Simulation summary

| Compound | Theory | W_sep [J/m²] | Closest atomic contact across the interface [Å] | Contact potential difference [eV] |
|---|---|---|---|---|
| cubic V3Ge(111) with a trigonal Sc2C(0001) overlayer | r2SCAN+rVV10 | 2.90 | 2.74 | 0.0247 |